r²SCAN predicts that a sheet of Sn2PtS3Se3 [Cm] (2 layers) has a calculated band gap of 1.2 eV.
PBE0@PBE gives the (001) surface of C [Ia-3] (6.7 Å film, hydrogen-capped) a calculated band gap of 4.1 eV. In the lab, bulk C (phase not stated) shows a band gap of 5.48 eV (extrapolated to 0 K).